Computed values

r2SCAN+rVV10 gives Y3SbAs2 (space group Immm) a bulk modulus of 76 GPa.